c-BN, W_B, charge state q = 0, spin S = 1/2 by r2SCAN => separation between the tungsten atom and each of its 2 nearest nitrogen atoms 1.87 angstrom, distance from W to each of its 3rd to 4th closest N neighbors 1.94 angstrom